Simulation summary

optB88-vdW+U run on Mg2LaSmCu4 (P-6m2, hexagonal), +0.5% uniaxial strain along [0001] finished: calculated electronic band gap = 0.0 eV
PBEsol run on Ta2ZnC (R-3m) finished: calculated electronic band gap = 0.0 eV